Computed values

compound  system  method  remark  result
clean distorted cubic-phase TaN(100)  HfCl4 adsorbed on a full inhibitor layer of butylphosphonic acid (bound by BuPO3H2 → PC4H10O3* + ½ H2; 5.2 per nm²), less one molecule per cell,, 1.54 nm² cell  transition-state theory on optB88-vdW//r²SCAN+rVV10  not checked against measurements; its electronic state is in doubt; the adsorbed precursor has a lower state, perhaps behind a barrier; the ideal slab's distortion is peculiar to this cell; the reference layer relaxed to a lower form; with estimated vibrations  Arrhenius Ea for molecular desorption at 250 °C 0.63 eV; log10(k_des/s⁻¹) for molecular desorption at 150 °C 9.0; log10(k_des/s⁻¹) for molecular desorption at 250 °C 10.4; log10(k_des/s⁻¹) for molecular desorption at 350 °C 11.4
AlN(0001), with NH2 on three in four of the top Al atoms and NH3 on the rest, carrying the product of N-H* + Ru(EtCp)(NC4H4) → N-Ru(EtCp)* + pyrrole  H2 adsorbed, 1.00 nm² cell  transition-state theory on HSE06-D3(BJ)//r²SCAN+rVV10  not checked against measurements; the polar slab has an unscreened field; the precursor's own reaction is doubtful  Arrhenius Ea for molecular desorption at 250 °C 0.00 eV; log10(k_des/s⁻¹) for molecular desorption at 150 °C 12.5; log10(k_des/s⁻¹) for molecular desorption at 250 °C 12.5; log10(k_des/s⁻¹) for molecular desorption at 350 °C 12.5; log10(k_des/s⁻¹) for molecular desorption at 450 °C 12.5
clean TiN(100)  bis(ethylcyclopentadienyl)ruthenium adsorbed on a full inhibitor layer of butanoic acid (bound by nPrCOOH → C4H7O2* + ½ H2; 5.6 per nm²), less one molecule per cell,, 1.78 nm² cell  transition-state theory on optB88-vdW//r²SCAN+rVV10  not checked against measurements; with estimated vibrations  Arrhenius Ea for molecular desorption at 250 °C 0.83 eV; log10(k_des/s⁻¹) for molecular desorption at 150 °C 8.3; log10(k_des/s⁻¹) for molecular desorption at 250 °C 10.2; log10(k_des/s⁻¹) for molecular desorption at 350 °C 11.5
wz-CoO(0001) with 5.7 bridging OH nm⁻², as a model of the native oxide on cobalt  MoO2Cl2 adsorbed on a full inhibitor layer of 3-hexyne (bound by hexyne + H* → C6H11*; 2.8 per nm²), less one molecule per cell,, 1.40 nm² cell  transition-state theory on rev-vdW-DF2//r²SCAN+rVV10  not checked against measurements; this method nearly closes the oxide's gap; with estimated vibrations  Arrhenius Ea for molecular desorption at 400 °C 1.90 eV; log10(k_des/s⁻¹) for molecular desorption at 250 °C -0.6; log10(k_des/s⁻¹) for molecular desorption at 400 °C 3.5; log10(k_des/s⁻¹) for molecular desorption at 550 °C 6.1
a-SiO2 at 4.1 OH nm⁻² with surface-bound O-Ru(EtCp)* from the Ru(EtCp)(pyrrolyl) + O-H* ligand-exchange step with pyrrole elimination  H2 adsorbed, 1.45 nm² cell  transition-state theory on HSE06-D3(BJ)//r²SCAN+rVV10  not checked against measurements; one patch of a glass that a learned potential made; the precursor's own reaction is doubtful; the slab has a lower form  Arrhenius Ea for molecular desorption at 250 °C 0.34 eV; log10(k_des/s⁻¹) for molecular desorption at 150 °C 11.2; log10(k_des/s⁻¹) for molecular desorption at 250 °C 11.9; log10(k_des/s⁻¹) for molecular desorption at 350 °C 12.5; log10(k_des/s⁻¹) for molecular desorption at 450 °C 12.8
disordered RuO2 on Ru(0001) with an OH density of 3.8 nm⁻² (ruthenium native-oxide model)  bis(cyclopentadienyl)ruthenium adsorbed, 1.57 nm² cell  transition-state theory on r²SCAN+rVV10  not checked against measurements; one patch of a glass that a learned potential made  Arrhenius Ea for molecular desorption at 250 °C 1.00 eV; log10 of the desorption prefactor of the molecularly adsorbed species in s⁻¹ at 250 °C 16.7; log10(k_des/s⁻¹) for molecular desorption at 150 °C 4.8; log10(k_des/s⁻¹) for molecular desorption at 250 °C 7.1; log10(k_des/s⁻¹) for molecular desorption at 350 °C 8.6; log10(k_des/s⁻¹) for molecular desorption at 450 °C 9.7
unpassivated a-Al2O3 slab without adsorbates  HfCl4 adsorbed on a full inhibitor layer of aniline (bound by aniline → C6H6N* + H*; 2.7 per nm²), 1.11 nm² cell  transition-state theory on HSE06-D3(BJ)//r²SCAN+rVV10  not checked against measurements; one patch of a glass that a learned potential made; with estimated vibrations  Arrhenius Ea for molecular desorption at 250 °C 1.42 eV; log10(k_des/s⁻¹) for molecular desorption at 150 °C 1.8; log10(k_des/s⁻¹) for molecular desorption at 250 °C 5.0; log10(k_des/s⁻¹) for molecular desorption at 350 °C 7.2
amorphous WO3 surface bearing 4.1 OH groups per square nanometer, a model of the native oxide on W metal  H2O adsorbed on a full inhibitor layer of trimethoxy(propyl)silane (bound by Si(nPr)(OMe)3 + H* → SiC5H13O2* + CH4O; 2.0 per nm²), 1.46 nm² cell  transition-state theory on optB88-vdW//r²SCAN+rVV10  r2SCAN+rVV10 missed its lab check on layers' densities and losses; one patch of a glass that a learned potential made  Arrhenius Ea for molecular desorption at 250 °C 0.23 eV; log10(k_des/s⁻¹) for molecular desorption at 150 °C 12.0; log10(k_des/s⁻¹) for molecular desorption at 250 °C 12.6; log10(k_des/s⁻¹) for molecular desorption at 350 °C 12.9; log10(k_des/s⁻¹) for molecular desorption at 450 °C 13.2
amorphous HfO2 with 6.7×10¹⁴ OH/cm²  tris(cyclopentadienyl)lanthanum adsorbed on a full inhibitor layer of butanethiol (bound by BuSH + OH* → C4H9S* + H2O; 3.3 per nm²), 1.19 nm² cell  transition-state theory on rev-vdW-DF2//r²SCAN+rVV10  not checked against measurements; one patch of a glass that a learned potential made; with estimated vibrations  Arrhenius Ea for molecular desorption at 250 °C 0.95 eV; log10(k_des/s⁻¹) for molecular desorption at 150 °C 7.7; log10(k_des/s⁻¹) for molecular desorption at 250 °C 9.9; log10(k_des/s⁻¹) for molecular desorption at 350 °C 11.4
a-Si3N4 with an areal density of 4.3 per nm² for NH2 and 4.3 per nm² for NH  Si(NCO)4 adsorbed, 1.16 nm² cell  transition-state theory on r²SCAN+rVV10  not checked against measurements; one patch of a glass that a learned potential made; the slab has a lower form  Arrhenius Ea for molecular desorption at 250 °C 0.88 eV; log10 of the desorption prefactor of the molecularly adsorbed species in s⁻¹ at 250 °C 19.4; log10(k_des/s⁻¹) for molecular desorption at 150 °C 9.0; log10(k_des/s⁻¹) for molecular desorption at 250 °C 11.0; log10(k_des/s⁻¹) for molecular desorption at 350 °C 12.3
amorphous MoO3 with 4.1 OH per nm² (a model of molybdenum's native oxide), carrying the product of O-H* + Ru(acac)3 → O-Ru(acac)2* + Hacac  H2 adsorbed, 1.46 nm² cell  transition-state theory on optB88-vdW//r²SCAN+rVV10  not checked against measurements; one patch of a glass that a learned potential made; the precursor's own reaction is doubtful  Arrhenius Ea for molecular desorption at 250 °C 0.02 eV; log10(k_des/s⁻¹) for molecular desorption at 150 °C 12.1; log10(k_des/s⁻¹) for molecular desorption at 250 °C 12.2; log10(k_des/s⁻¹) for molecular desorption at 350 °C 12.2; log10(k_des/s⁻¹) for molecular desorption at 450 °C 12.2
Cu2O(100) with 5.6 μ-OH/nm² (a copper native-oxide model) bearing the O-MoO2Br* product of O-H* + MoO2Br2 → O-MoO2Br* + HBr  H2 adsorbed, 1.43 nm² cell  transition-state theory on optB88-vdW//r²SCAN+rVV10  not checked against measurements  Arrhenius Ea for molecular desorption at 250 °C 0.03 eV; log10(k_des/s⁻¹) for molecular desorption at 150 °C 12.0; log10(k_des/s⁻¹) for molecular desorption at 250 °C 12.1; log10(k_des/s⁻¹) for molecular desorption at 350 °C 12.2; log10(k_des/s⁻¹) for molecular desorption at 450 °C 12.2